Calculated properties

HfZrCuP [P21/m, monoclinic] by MACE-MPA-0 (machine-learned potential) => B0 158 GPa
HgBeS2 [P4/mmm] by PET-OMAD-S (machine-learned potential) => B0 92 GPa
RuCoNi2Si8 [P4mm, tetragonal] by PET-OMat-S (machine-learned potential) => B0 151 GPa
LuIn2Si [P4/mmm, tetragonal] by DFT (PBEsol) => B0 75 GPa
Zr2N2O [I4/mmm, tetragonal] by r2SCAN meta-GGA => B0 157 GPa
RhPtCu6 [P-6m2] by PET-OMat-S (machine-learned potential) => B0 167 GPa
CoNiSn2 [Pmma, orthorhombic] by SevenNet-0 (machine-learned potential) => B0 119 GPa
BaSe [Fm-3m], on the lattice of BaTe by r2SCAN meta-GGA => B0 15 GPa; vs measured: unstrained BaSe (NaCl type, Fm-3m): bulk modulus = 36 GPa (mean cation polyhedral modulus, equals crystal's by symmetry)
Al3As2Sb [P3m1, trigonal] by PET-MAD-S 1.6 (machine-learned potential) => B0 61 GPa
Sn2GeSiO8 [Pmmm, orthorhombic] by rigid-ion Morse (force field) => B0 251 GPa
InAlN2 [P3m1, trigonal] by PET-MAD-S 1.6 (machine-learned potential) => B0 171 GPa
Cu [Fm-3m, cubic] by PET-OMat-S (machine-learned potential) => B0 145 GPa; vs measured: bulk modulus = 140 GPa (cold-drawn)